Crystal & Space group & Theory & Remark & Energy of mixing from PdIn and LaIn in the Pm-3m structure [meV/atom] \\
\hline
LaPdIn$_{2}$ intermetallic & Fm$\bar{3}$m, No. 225 & PBEsol & doubtful: the cell and its end members may not have kept one structure & 56.77 \\